Crystal, Symmetry, Theory, Remark, Formation energy referenced to the Pm-3m phases of ScAl and NiAl [meV atom⁻¹]
ScNi3Al4, Im-3m, PBEsol, doubtful: the cell and its end members may not have kept one structure, 310.6